{"compound": "Rb2GeOS2", "space_group": "C2/m", "method": "r2SCAN+rVV10", "net moment [μB per atom]": 0.00}
{"compound": "SnGeTeI2", "space_group": "P3m1", "method": "r2SCAN+rVV10", "net moment [μB per atom]": 0.00}